Mo(CO)3 adsorbed on Si-terminated Mo3Si(110) by r2SCAN+rVV10//rev-vdW-DF2 (remark: the same calculation in rev-vdW-DF2 missed its lab check) → formation energy w.r.t. Mo(s) + CH4(g) + H2O(g) + H2(g) 4.68 eV
amorphous InGaZnO_x (In/Ga/Zn molar ratio 1/1/2), In atom (with a share of the trapped electrons; neighbours O at 2.20, 2.21, 2.31, 2.34 and 2.39 Å; nearest metal Zn at 2.95 Å; 2.98 Å from the defect) at interstitial H (charge -1; as a hydroxyl; nearest metals Zn at 2.4 Å, Zn at 2.4 Å, Zn at 2.5 Å, Ga at 2.8 Å and In at 3.0 Å) by r2SCAN ΔSCF (remark: not checked against measurements; a learned potential made the glass; it may ionize in a larger cell; metals trap two of the electrons, and in HSE06 such forms are almost never as stable as charge +1; without the cell's charged background, about 0.2 eV higher per unit of positive charge) → ΔBE(In 3d) relative to the In mean in the defect-free film -0.27 eV
amorphous In-Ga-Zn oxide (In:Ga:Zn = 2:1:2), O vacancy (charge +1; the missing O was bonded to 2 Ga and 1 Zn; nearest metals Ga at 1.6 Å, Zn at 2.2 Å, Ga at 2.7 Å, Zn at 2.9 Å and Ga at 3.4 Å) by HSE06 on r2SCAN geometries (remark: not checked against measurements; a learned potential made the glass; this form is never the stable one in HSE06) → square root of the second central moment of the full EPR spectrum due to In, Ga and H hyperfine interactions 95.9 mT, standard deviation of the full EPR spectrum due to In, Ga and H hyperfine splittings excluding the largest-contributing nucleus 6.1 mT, spin-density participation ratio normalised to a cell of about 160 atoms 0.032
gas-phase dissociative ionization e⁻ + PH2(NEt2) → PH2⁺ + NEt2 + 2 e⁻ by ωB97M-V//ωB97X-D3(BJ) (remark: not checked against measurements) → thermodynamic threshold energy at 0 K 12.45 eV
ligand loss from Cu(CH3C(O)CHC(CH2)O)(P(CH3)3)* to give Cu(P(CH3)3)* and CH3C(O)CHC(CH2)O* on Cu(111) by harmonic transition-state theory on optB88-vdW//rev-vdW-DF2 (remark: the same calculation in rev-vdW-DF2 missed its lab check on barriers) → decadic logarithm of the forward rate coefficient in s⁻¹ at 200 °C 7.6, decadic logarithm of the forward rate coefficient in s⁻¹ at 300 °C 8.6, decadic logarithm of the forward rate coefficient in s⁻¹ at 400 °C 9.2, log10 of the reverse rate coefficient in s⁻¹ per surface site at 300 °C, for unit coverages of the reacting species 13.1
hydroxylated monoclinic ZrO2(-111) with 4.5 bridging OH nm⁻², MoO2Cl2 adsorbed on a full inhibitor layer of (dimethylamino)trimethylsilane (bound by SiMe3(NMe2) + H* → SiC3H9* + C2H7N; 3.0 per nm²), surface cell area 1.33 nm², p = 10 Pa by transition-state theory on r2SCAN+rVV10 (remark: not checked against measurements; with estimated vibrations) → common logarithm of the fraction of sites occupied by the intact molecule at equilibrium at 400 °C, disregarding reactions -11.2
a-SiO2 (4.1 OH/nm²), tetrakis(dimethylamido)hafnium adsorbed on a full inhibitor layer of trimethoxy(phenyl)silane (bound by SiPh(OMe)3 + H* → SiC8H11O2* + CH4O; 2.1 per nm²), less one molecule per cell,, surface cell area 1.45 nm², p = 10 Pa by transition-state theory on rev-vdW-DF2//r2SCAN+rVV10 (remark: not checked against measurements; one patch of a glass that a learned potential made; the reference layer relaxed to a lower form; the slab has a lower form; with estimated vibrations) → common logarithm of the fraction of sites occupied by the intact molecule at equilibrium at 250 °C, disregarding reactions -7.2
elementary step Al(CH3)ClI* → Al(CH3)Cl* + I* on the Al-terminated (110) surface of γ-TiAl by harmonic transition-state theory on optB88-vdW//rev-vdW-DF2 (remark: the same calculation in rev-vdW-DF2 missed its lab check on barriers) → decadic logarithm of the forward rate coefficient in s⁻¹ at 200 °C 12.0, decadic logarithm of the forward rate coefficient in s⁻¹ at 300 °C 12.1, decadic logarithm of the forward rate coefficient in s⁻¹ at 400 °C 12.1, log10 of the reverse rate coefficient in s⁻¹ per surface site at 300 °C, for unit coverages of the reacting species 12.0, common logarithm of the reaction probability per molecule striking the surface from the gas at 300 °C 0.0
hydroxylated α-Al2O3 substrate, (0001) face, bridging OH site density 15.3 nm⁻², reaction O-H* + RuCp2 → O-Ru(C5H5)* + CpH (first ligand exchange), surface cell area 1.37 nm² by RPBE//r2SCAN+rVV10 (remark: r2SCAN+rVV10 missed its lab check on barriers; a lower path may exist) → Ea (relative to the adsorbed state) 3.89 eV, energy of the transition state above the separated reactants 4.15 eV, backward barrier from the adsorbed products 0.22 eV
gaseous GeH(PH3), name: hydrido(phosphine)germanium by ωB97M-V//ωB97X-D3(BJ) (remark: not checked against measurements) → adiabatic ionisation energy 6.68 eV
Ag_3 on clean GaAs(110), lowest-energy isomer identified, without surface reaction by rev-vdW-DF2 (remark: the same calculation in r2SCAN+rVV10 missed its lab check; the program warned about an electronic state) → binding energy per atom relative to isolated adatoms (positive = bound) 0.42 eV, energy to remove one atom from the cluster as an isolated adatom 0.41 eV, energy per atom relative to the bulk metal 0.73 eV, E_bind per atom, free-atom reference (positive = stable) 2.04 eV
heavily doped GaAs (F-43m) with 3.12% substitution of As by Ge ([Ge] = 6.9×10²⁰ cm⁻³), periodic dopants in the neutral charge state, lattice vectors of the r2SCAN-relaxed undoped host, spin-orbit effects omitted by LAK on r2SCAN geometries (remark: not checked against measurements) → εv − εF for the undoped host with a jellium background at matched hole concentration 0.221 eV